Task: estimate the RPBE + transition-state theory with r2SCAN vibrations result for tetragonal Os₂Al₃ (space group I4/mmm, #139) (off-stoichiometric, +0.2 at.% Al) (remark: the same calculation in r2SCAN missed its lab check on diffusion in compounds; a lower path may exist; uses lower magnetic states in which it wasn't relaxed).
Answer: Ea of Al net-transport diffusivity (not tracer) at 300 °C, ∥ c 3.25 eV, log₁₀ of the c-axis Al diffusivity for net mass transport (not the tracer diffusivity) in cm²/s at 100 °C -49.2, log₁₀ of the c-axis Al diffusivity for net mass transport (not the tracer diffusivity) in cm²/s at 300 °C -33.8 and log₁₀ of the c-axis Al diffusivity for net mass transport (not the tracer diffusivity) in cm²/s at 400 °C -29.6

Task: estimate the RPBE + transition-state theory with r2SCAN vibrations result for tetragonal Al₃V (space group I4/mmm, #139) (D0_22-ordered, no deviation from stoichiometry) (remark: the same calculation in r2SCAN missed its lab check on diffusion in compounds; a lower path may exist).
Answer: Arrhenius activation energy of the basal-plane mass-transport diffusion coefficient of Al (not the tracer coefficient) at 300 °C 2.32 eV, log10[D_Al (cm² s⁻¹)] for net mass transport, not tracer diffusion, at 100 °C, ⊥ c -32.5, log10[D_Al (cm² s⁻¹)] for net mass transport, not tracer diffusion, at 300 °C, ⊥ c -21.6 and log10[D_Al (cm² s⁻¹)] for net mass transport, not tracer diffusion, at 400 °C, ⊥ c -18.6

Task: estimate the r2SCAN + transition-state theory with r2SCAN vibrations result for tetragonal Al₃Ta (space group I4/mmm, #139) (Al-rich by 0.2 at.%, D0_22 phase) (remark: this method missed its lab check on diffusion in compounds; a lower path may exist).
Answer: Ea of Al net-transport diffusivity (not tracer) at 300 °C, ∥ c 3.52 eV, log₁₀ of the c-axis Al diffusivity for net mass transport (not the tracer diffusivity) in cm²/s at 100 °C -47.7, log₁₀ of the c-axis Al diffusivity for net mass transport (not the tracer diffusivity) in cm²/s at 300 °C -31.0, log₁₀ of the c-axis Al diffusivity for net mass transport (not the tracer diffusivity) in cm²/s at 400 °C -26.4, pre-exponential factor of the net-transport (non-tracer) diffusion coefficient of Al along the c axis 0.9 cm²/s and activation volume for net-transport (non-tracer) diffusion of Al along the c axis 1.31 atomic volumes

Task: estimate the PBEsol + transition-state theory with r2SCAN vibrations result for tetragonal CuAl₂ (space group I4/mcm, #140) (off-stoichiometric, +0.2 at.% Al) (remark: the same calculation in r2SCAN missed its lab check on diffusion in compounds; a lower path may exist).
Answer: Arrhenius activation energy of the basal-plane mass-transport diffusion coefficient of Al (not the tracer coefficient) at 300 °C 2.12 eV, log10[D_Al (cm² s⁻¹)] for net mass transport, not tracer diffusion, at 100 °C, ⊥ c -28.8, log10[D_Al (cm² s⁻¹)] for net mass transport, not tracer diffusion, at 300 °C, ⊥ c -19.0 and log10[D_Al (cm² s⁻¹)] for net mass transport, not tracer diffusion, at 400 °C, ⊥ c -16.2

Task: estimate the PBEsol + transition-state theory with r2SCAN vibrations result for tetragonal Al₃Ti (space group I4/mmm, #139) (Ti-rich by 0.2 at.%, D0_22 phase) (remark: the same calculation in r2SCAN missed its lab check on diffusion in compounds; a lower path may exist).
Answer: Ea of Al net-transport diffusivity (not tracer) at 300 °C, ∥ c 3.22 eV, log₁₀ of the c-axis Al diffusivity for net mass transport (not the tracer diffusivity) in cm²/s at 100 °C -44.6, log₁₀ of the c-axis Al diffusivity for net mass transport (not the tracer diffusivity) in cm²/s at 300 °C -29.4 and log₁₀ of the c-axis Al diffusivity for net mass transport (not the tracer diffusivity) in cm²/s at 400 °C -25.2

Task: estimate the PBEsol + transition-state theory with r2SCAN vibrations result for trigonal Pt₂Al₃ (space group P-3m1, #164) (off-stoichiometric, +0.2 at.% Al) (remark: the same calculation in r2SCAN missed its lab check on diffusion in compounds; a lower path may exist).
Answer: Arrhenius activation energy of the basal-plane mass-transport diffusion coefficient of Al (not the tracer coefficient) at 300 °C 1.57 eV, log10[D_Al (cm² s⁻¹)] for net mass transport, not tracer diffusion, at 100 °C, ⊥ c -23.6, log10[D_Al (cm² s⁻¹)] for net mass transport, not tracer diffusion, at 300 °C, ⊥ c -16.2 and log10[D_Al (cm² s⁻¹)] for net mass transport, not tracer diffusion, at 400 °C, ⊥ c -14.2

Q: What does PBEsol + transition-state theory with r2SCAN vibrations give for tetragonal Ru₂Al₃ (space group I4/mmm, #139) (off-stoichiometric, +0.2 at.% Al) (remark: the same calculation in r2SCAN missed its lab check on diffusion in compounds; uses lower magnetic states in which it wasn't relaxed; a lower path may exist)?
A: The Arrhenius activation energy of the basal-plane mass-transport diffusion coefficient of Al (not the tracer coefficient) at 300 °C is 3.10 eV, the log10[D_Al (cm² s⁻¹)] for net mass transport, not tracer diffusion, at 100 °C, ⊥ c is -47.0, the log10[D_Al (cm² s⁻¹)] for net mass transport, not tracer diffusion, at 300 °C, ⊥ c is -32.7 and the log10[D_Al (cm² s⁻¹)] for net mass transport, not tracer diffusion, at 400 °C, ⊥ c is -28.5.

Task: estimate the RPBE + transition-state theory with r2SCAN vibrations result for cubic Al₃Zr (space group Pm-3m, #221) (off-stoichiometric, +0.2 at.% Al) (remark: the same calculation in r2SCAN missed its lab check on diffusion in compounds; a lower path may exist).
Answer: activation energy for net-transport (not tracer) diffusion of Al at 300 °C 1.61 eV, log10 of the mass-transport (non-tracer) diffusion coefficient of Al in cm²/s at 100 °C -23.2, log10 of the mass-transport (non-tracer) diffusion coefficient of Al in cm²/s at 300 °C -15.6 and log10 of the mass-transport (non-tracer) diffusion coefficient of Al in cm²/s at 400 °C -13.5

Q: What does PBEsol + transition-state theory with r2SCAN vibrations give for orthorhombic Al₃Ni (space group Pnma, #62) (off-stoichiometric, +0.2 at.% Ni) (remark: the same calculation in r2SCAN missed its lab check on diffusion in compounds; leaves out a mechanism that could be faster; a lower path may exist)?
A: The local Arrhenius slope at 300 °C, as an activation energy, of the net-transport (not tracer) diffusivity of Al in the a direction is 1.88 eV, the log₁₀ of the a-axis Al diffusivity for net mass transport (not the tracer diffusivity) in cm²/s at 100 °C is -27.4, the log₁₀ of the a-axis Al diffusivity for net mass transport (not the tracer diffusivity) in cm²/s at 300 °C is -18.5 and the log₁₀ of the a-axis Al diffusivity for net mass transport (not the tracer diffusivity) in cm²/s at 400 °C is -16.1.

Task: estimate the PBEsol + transition-state theory with r2SCAN vibrations result for orthorhombic ZrAl (space group Cmcm, #63) (stoichiometric compound) (remark: the same calculation in r2SCAN missed its lab check on diffusion in compounds; a lower path may exist).
Answer: activation energy for net-transport (not tracer) diffusion of Al along the b axis at 300 °C 4.04 eV, log10 D_Al (cm²/s) at 100 °C, ∥ b, net transport, not tracer -53.9, log10 D_Al (cm²/s) at 300 °C, ∥ b, net transport, not tracer -34.8 and log10 D_Al (cm²/s) at 400 °C, ∥ b, net transport, not tracer -29.6

Q: What does RPBE + transition-state theory with r2SCAN vibrations give for cubic Mo₃Al (space group Pm-3n, #223) (off-stoichiometric, +0.2 at.% Mo) (remark: the same calculation in r2SCAN missed its lab check on diffusion in compounds; a lower path may exist)?
A: The activation energy for net-transport (not tracer) diffusion of Al at 300 °C is 5.55 eV, the log10 of the mass-transport (non-tracer) diffusion coefficient of Al in cm²/s at 100 °C is -75.7, the log10 of the mass-transport (non-tracer) diffusion coefficient of Al in cm²/s at 300 °C is -49.9 and the log10 of the mass-transport (non-tracer) diffusion coefficient of Al in cm²/s at 400 °C is -42.6.

Q: What does RPBE + transition-state theory with r2SCAN vibrations give for trigonal Ni₂Al₃ (space group P-3m1, #164) (off-stoichiometric, +0.2 at.% Al) (remark: the same calculation in r2SCAN missed its lab check on diffusion in compounds; leaves out a mechanism that could be faster; a lower path may exist)?
A: The Ea of Al net-transport diffusivity (not tracer) at 300 °C, ∥ c is 2.60 eV, the log₁₀ of the c-axis Al diffusivity for net mass transport (not the tracer diffusivity) in cm²/s at 100 °C is -39.8, the log₁₀ of the c-axis Al diffusivity for net mass transport (not the tracer diffusivity) in cm²/s at 300 °C is -27.5 and the log₁₀ of the c-axis Al diffusivity for net mass transport (not the tracer diffusivity) in cm²/s at 400 °C is -24.1.

Task: estimate the PBEsol + transition-state theory with r2SCAN vibrations result for Cu3Al (space group Pmmn) (stoichiometric crystal, with the a axis shorter than b) (remark: the same calculation in r2SCAN missed its lab check on diffusion in compounds; leaves out a mechanism that could be faster; a lower path may exist).
Answer: Ea of Al net-transport diffusivity (not tracer) at 300 °C, ∥ c 2.30 eV, log₁₀ of the c-axis Al diffusivity for net mass transport (not the tracer diffusivity) in cm²/s at 100 °C -32.5, log₁₀ of the c-axis Al diffusivity for net mass transport (not the tracer diffusivity) in cm²/s at 300 °C -21.6 and log₁₀ of the c-axis Al diffusivity for net mass transport (not the tracer diffusivity) in cm²/s at 400 °C -18.6

Task: estimate the PBEsol + transition-state theory with r2SCAN vibrations result for trigonal Cu₂Al₃ (space group P-3m1, #164) (off-stoichiometric, +0.2 at.% Al) (remark: the same calculation in r2SCAN missed its lab check on diffusion in compounds; a lower path may exist).
Answer: Arrhenius activation energy of the basal-plane mass-transport diffusion coefficient of Al (not the tracer coefficient) at 300 °C 1.20 eV, log10[D_Al (cm² s⁻¹)] for net mass transport, not tracer diffusion, at 100 °C, ⊥ c -18.0, log10[D_Al (cm² s⁻¹)] for net mass transport, not tracer diffusion, at 300 °C, ⊥ c -12.2 and log10[D_Al (cm² s⁻¹)] for net mass transport, not tracer diffusion, at 400 °C, ⊥ c -10.7